MgHf2TiN4 [P4/mmm], element: N by r²SCAN, initial state alone -> mean N 1s core-electron binding energy (CEBE) neglecting final-state effects 396.72 eV, range of initial-state N 1s binding energies across sites 0.78 eV
Sr10As2S7 [P21/c] by r2SCAN -> volume 29 Å³ per atom
SbAsO4 [P21/c] by HSE06 -> heat of formation -1.2 eV per atom
Pt5Bi2Sb4 [P-3m1] by r²SCAN+D4 -> bulk elastic modulus 91 GPa
HgZn2BeTe4 [P-42m] by r²SCAN+rVV10 -> shear modulus 23 GPa, elastic modulus 61 GPa
TaNi2Te2 [Pnma] by r2SCAN -> mass density 8.84 g/cm³, formation energy ΔE_cp relative to the most competing phases 12 meV per atom, cohesion energy 4.75 eV per atom, total density of states (TDOS) at E_F 0.48 per eV per atom
Mg4Cu3Si2 [P312] by r2SCAN -> magnetic moment per atom 0.0 μ_B/atom
Cu2BeSiTe4 [Pc] by r²SCAN+rVV10 -> heat of formation -0.2 eV per atom
AuGe2 [Cmcm] by r2SCAN -> mass density 8.74 g/cm³, formation energy ΔE_cp relative to the most competing phases 89 meV per atom, cohesion energy 3.64 eV per atom, total density of states (TDOS) at E_F 0.21 per eV per atom
LiTi5Sb3 [P63/mcm] by r2SCAN -> magnetic moment per atom 0.1 μ_B/atom
ordered GaSb0.125As0.875 [R3m] by r2SCAN -> volume 24 Å³ per atom
Ti7Al13 [P4/mmm], no spin by r2SCAN -> volume 16 Å³ per atom
SrBi [P-62m], no spin by r²SCAN+rVV10 -> heat of formation -1.0 eV per atom
Ta13Fe2 [Pnnm] by r2SCAN -> max. atomic moment 2.38 μ_B, magnetization 0.00 T, magnitude of the spin polarization at the Fermi level 0.00 %, energy advantage of parallel spin alignment over the best alternative arrangement -49 meV per magnetic atom
Na2LiNbSi4O12 [P21] by r2SCAN -> heat of formation -2.8 eV per atom
BaBPO5 [P3221] by r2SCAN -> heat of formation -2.9 eV per atom